Computed values

Formula  Symmetry  Method  Remark  top zone-centre optical mode [cm-1]
Ir2Ni  P-3m1, trigonal  MACE-MPA-0 (machine-learned potential)  without LO-TO splitting  222